Computed values

monoclinic CaMo2O7 [No. 4]; HSE; atomic volume 19 Å³/atom
tetragonal barium orthotitanate [No. 139]; r2SCAN+rVV10; ρ_calc 6.06 g/cm3; decomposition energy (negative if stable) -10 meV per atom; energy of cohesion 6.31 eV per atom [lab value: Ba2TiO4 (P21/c): density = 5.3 g/cm³ (pycnometric)]
tetragonal InLaTe [No. 129]; r2SCAN+rVV10; modulus of rigidity 23 GPa; Young modulus 61 GPa
rhombohedral cadmium cyanamide (01-12) [No. 166]; r2SCAN+rVV10; γ_surf 0.6 J/m²